orthorhombic BaLaMnS4 in Cmcm, orthorhombic; r2SCAN; average net Bader charge per Ba atom: 1.48 e; average net Bader charge per La atom: 1.98 e; average net Bader charge per Mn atom: 1.33 e; average net Bader charge per S atom: -1.20 e